* hydroxylated anatase TiO2(001), with 4.7 terminal OH per nm², C atom (in C8H19O3Ti; bonded to 3 H and C; one of 6 alike) of the adsorbed product of the step O-Ti(OtBu)3* + H2O → O-Ti(OH)(OtBu)2* + tBuOH (earlier: Ti(OtBu)4 binds at O-H and loses OtBu as tBuOH), coverage 0.78 per nm²: r2SCAN ΔSCF on r2SCAN+rVV10 geometries (remark: not checked against measurements; the real surface's full reconstruction is left out; the product may have lower forms) core-level C 1s binding-energy shift (relative to C bonded to 3 H and C in gaseous Ti(OtBu)4) 0.08 eV, initial-state part of the C 1s shift (relative to C bonded to 3 H and C in gaseous Ti(OtBu)4) 0.86 eV, final-state (screening) part of the C 1s shift (relative to C bonded to 3 H and C in gaseous Ti(OtBu)4) -0.78 eV
* elementary step CH3CH2CH2* + * → CH3CHCH2* + H* on Pt(111): optB88-vdW//rev-vdW-DF2 (remark: not checked against measurements) ΔE of reaction with adsorbates at infinite separation -0.26 eV
* O vacancy with Mg in place of Hf beside it near the interface of monoclinic HfO2(001) on amorphous SiO2, 0.2 Å inside the m-HfO2 layer, measured from interface 1: TASK (remark: one site in one model; a metastable level in HSE06; the same calculation in HSE06 missed its lab check) ε(-1/-2) − E_VBM (monoclinic HfO2) 3.43 eV
* α-cristobalite SiO2(101) surface with 4.9 single silanol groups per nm², band of the symmetric Mo-Cl stretch of Cl bonded to Mo (one mode per cell) at the reacting site before the step O-MoCl4* + AlMe3 → O-MoMeCl3* + AlMe2Cl (earlier: MoCl5 binds at O-H and loses Cl as HCl), cell covering 1.6 square nanometres: r2SCAN+rVV10 mean bond distance of the stretching bonds 2.255 Å, Cartesian interatomic force constant along the bond 13.9 eV/Å²
* reaction N2O* → N2* + O* on Ru(0001) precovered with 1.3 hfac per nm², 1.59 nm² cell, hfac: hexafluoroacetylacetonate: RPBE//rev-vdW-DF2 (remark: the clean surface's cell may differ in width) TS energy shift, covered minus clean surface, gas-referenced 0.23 eV
* BN (boron nitride) in F-43m, carbon–oxygen complex (C_B–O_N), charge -1, spin 1/2, about Cs symmetry, nucleus: B with 4 N at 1.52 to 1.59 Å, 2.11 Å from the atom with the most spin, mean of 2 alike: DFT-HSE06 (remark: in a test radical the isotropic part was over 25% off the all-electron value) a_iso(¹¹B) 10.9 MHz, axial part b of the boron-11 hyperfine tensor (where A∥ = a + 2b) 1.07 MHz
* monolayer MoSe2, etch step F2(g) → 2 F (together on 1 Se) (F2 breaking its F-F bond), computational cell spanning 1.51 nm² in the surface plane: r2SCAN+rVV10 (remark: its k-points omit Γ, so the gap may be too wide) vacuum-aligned HOMO level of the starting slab -5.63 eV, E_LUMO (slab, before reaction, vs. vacuum) -3.97 eV
* antipolar orthorhombic (Pbca) Hf0.5Zr0.5O2 with Sc on 12.5% of the cation sites and compensating vacancies on 3.12% of the O sites, clamped to the polar phase's (001) plane at -2% biaxial strain, in its own lowest orientation, one quasi-random Hf14Zr14Sc4O62 cell: r2SCAN+rVV10 unit-cell volume per cation site 33.03 Å3, (σxx + σyy)/2 with z along the plane normal, tensile positive -2.2 GPa